Calculated properties

According to DFT (PBEsol), argutite (GeO2) (+1.8% shear strain between [001] and [100]) has a calculated smallest direct gap of 1.563 eV. Experimentally, unstrained GeO2 (rutile, P42/mnm) has a band gap of 4.68 eV.
According to r²SCAN+rVV10, Zr2CdN [Cmcm] has a V/N of 16.8 Å^3/atom.